Calculated properties

ZnTiWO6 (space group Cm); AM05; computed min. direct gap 2.642 eV